zinc germanium arsenide (100) with a magnesium germanium phosphide (001) overlayer by HSE06 hybrid DFT (remark: not checked against measurements) → valence band step from the substrate to the film -0.64 eV, conduction band step from the substrate to the film 0.39 eV
hexagonal cadmium sulfide (10-10) with a gallium arsenide (111)B overlayer by r²SCAN+rVV10 with HSE06 band edges → valence band step from the substrate to the film 1.28 eV, conduction band step from the substrate to the film 0.40 eV
lead fluorobromide (001) with a praseodymium oxyselenide (0001) overlayer by r²SCAN+rVV10 with HSE06 band edges (remark: 4f levels left out) → valence band step from the substrate to the film 2.73 eV
gallium telluride (20-1) with an AlGaN2(110) [wurtzite (10-10)] overlayer by r²SCAN+rVV10 with HSE06 band edges → valence band step from the substrate to the film -1.29 eV, conduction band step from the substrate to the film 1.45 eV
copper gallium sulfide (101) with a lanthanum nitride (100) overlayer by r²SCAN+rVV10 with HSE06 band edges → valence band step from the substrate to the film 1.15 eV, conduction band step from the substrate to the film -0.39 eV
C2/c BeP2(11-1) on R-3m AgScO2(11-20) by r²SCAN+rVV10 with HSE06 band edges → valence band step from the substrate to the film 1.88 eV, conduction band step from the substrate to the film -0.10 eV
praseodymium nitride (100) with an indium oxide (100) overlayer by r²SCAN+rVV10 with HSE06 band edges (remark: 4f levels left out) → valence band step from the substrate to the film -2.98 eV, conduction band step from the substrate to the film -0.79 eV
P4/nmm AgLaOS(001) on Ia-3 Lu2O3(110) by r²SCAN+rVV10 with HSE06 band edges → valence band step from the substrate to the film 1.18 eV, conduction band step from the substrate to the film -2.14 eV
lithium cobalt oxide (10-14) with a cubic lanthanum oxide (110) overlayer by r²SCAN+rVV10 with HSE06 band edges → valence band step from the substrate to the film -0.42 eV, conduction band step from the substrate to the film 0.24 eV
Pmc21 InGaN2(100) [wurtzite (11-20)] on R-3m B6P(01-12) by r²SCAN+rVV10 with HSE06 band edges → valence band step from the substrate to the film -0.50 eV, conduction band step from the substrate to the film -2.11 eV
CdZnTe2(001) [zincblende (100)] with a rubidium calcium fluoride (100) overlayer by r²SCAN+rVV10 with HSE06 band edges → valence band step from the substrate to the film -4.42 eV, conduction band step from the substrate to the film 2.77 eV
barium metasilicate (001) with an aluminum phosphide (100) overlayer by r²SCAN+rVV10 with HSE06 band edges → valence band step from the substrate to the film 3.05 eV, conduction band step from the substrate to the film -1.15 eV
gallium phosphide (110) with an yttrium chromite (001) overlayer by r²SCAN+rVV10 with HSE06 band edges → valence band step from the substrate to the film -1.53 eV, conduction band step from the substrate to the film 0.69 eV
rhombohedral alumina(0001) with an arsenic pentoxide (101) overlayer by r²SCAN+rVV10 with HSE06 band edges → valence band step from the substrate to the film -0.60 eV, conduction band step from the substrate to the film -5.01 eV
barium aluminate (0001) with a hexagonal boron nitride (0001) overlayer by r²SCAN+rVV10 with HSE06 band edges → valence band step from the substrate to the film -0.11 eV, conduction band step from the substrate to the film -0.23 eV
hexagonal molybdenum disulfide (0001) with a potassium nitrate (11-20) overlayer by r²SCAN+rVV10 with HSE06 band edges → valence band step from the substrate to the film -1.96 eV, conduction band step from the substrate to the film 1.65 eV
P41212 TeO2(100) on Pbcn BiVO4(010) by r²SCAN+rVV10 with HSE06 band edges → valence band step from the substrate to the film 0.91 eV, conduction band step from the substrate to the film 1.48 eV
silver aluminum telluride (110) with an aluminum antimonide (110) overlayer, lattice match 3 by r²SCAN+rVV10 (remark: this method missed its lab check) → valence band step from the substrate to the film 0.40 eV, conduction band step from the substrate to the film 0.08 eV
thallium hexachloroplatinate (100) with a scandium oxide (100) overlayer by r²SCAN+rVV10 with HSE06 band edges → valence band step from the substrate to the film 0.12 eV, conduction band step from the substrate to the film 3.24 eV
AlInAs2(100) [zincblende (110)] with a ScNiSb(110) overlayer by r²SCAN+rVV10 with HSE06 band edges → valence band step from the substrate to the film 1.28 eV, conduction band step from the substrate to the film 0.25 eV
tin(IV) fluoride (001) with a platinum diphosphide (100) overlayer by r²SCAN+rVV10 with HSE06 band edges → valence band step from the substrate to the film 4.77 eV, conduction band step from the substrate to the film 0.98 eV
magnesium hydride (110) with a CaIr2P2(0001) overlayer by r²SCAN+rVV10 with HSE06 band edges → valence band step from the substrate to the film 3.55 eV, conduction band step from the substrate to the film -0.66 eV
P-4m2 Ga2AsP(100) [zincblende (110)] on Pm-3m LaAlO3(110) by r²SCAN+rVV10 with HSE06 band edges → valence band step from the substrate to the film 3.73 eV, conduction band step from the substrate to the film 0.63 eV
copper gallium telluride (110) with a barium hydride chloride (001) overlayer by r²SCAN+rVV10 with HSE06 band edges → valence band step from the substrate to the film -1.42 eV, conduction band step from the substrate to the film 1.81 eV
boron phosphide (111)B with a PbTi3O7(001) overlayer by r²SCAN+rVV10 with HSE06 band edges → valence band step from the substrate to the film -2.05 eV, conduction band step from the substrate to the film -0.71 eV
CdZnTe2(100) [zincblende (110)] with a zinc telluride (110) overlayer, lattice match 4 by r²SCAN+rVV10 with dielectric-dependent hybrid r²SCAN band edges (remark: this method missed its lab check) → valence band step from the substrate to the film -0.26 eV, conduction band step from the substrate to the film 0.23 eV
lead zirconate (001) with a rhombohedral copper aluminum oxide (01-12) overlayer by r²SCAN+rVV10 with HSE06 band edges → valence band step from the substrate to the film 1.47 eV, conduction band step from the substrate to the film 1.44 eV
gadolinium tantalate (11-1) with a ruthenium diantimonide (101) overlayer by r²SCAN+rVV10 with HSE06 band edges (remark: 4f levels left out) → valence band step from the substrate to the film 3.50 eV, conduction band step from the substrate to the film -1.58 eV
Ga2AsP(112) [zincblende (110)] with an aluminum arsenide (110) overlayer, lattice match 2 by r²SCAN+rVV10 with HSE06 band edges (remark: not checked against measurements) → valence band step from the substrate to the film -0.38 eV, conduction band step from the substrate to the film -0.16 eV
lanthanum fluoride selenide (10-10) with an aluminum niobate (001) overlayer by r²SCAN+rVV10 with HSE06 band edges → valence band step from the substrate to the film -3.04 eV, conduction band step from the substrate to the film -0.37 eV
silver aluminum selenide (101) with a magnesium selenide (100) overlayer by r²SCAN+rVV10 with HSE06 band edges → valence band step from the substrate to the film 0.10 eV, conduction band step from the substrate to the film 0.32 eV
yttrium scandate (110) with a Ge2ON2(110) overlayer by r²SCAN+rVV10 with HSE06 band edges → valence band step from the substrate to the film 0.65 eV, conduction band step from the substrate to the film -1.20 eV